Calculations on YbNiGe in No. 62 with r2SCAN yield a shear modulus of elasticity of 49 GPa and an elastic modulus of 127 GPa.
Calculations on CsNi3In5 in No. 191 with r2SCAN+rVV10 yield a shear modulus of elasticity of 23 GPa and an elastic modulus of 57 GPa.
Calculations on Cs2BeAlTiO4(AsO4) in No. 4 with r2SCAN yield a shear modulus of elasticity of 24 GPa and an elastic modulus of 60 GPa.
Calculations on BN2S2OF7 in P21/m with r2SCAN+rVV10 yield a shear modulus of elasticity of 8 GPa and an elastic modulus of 20 GPa.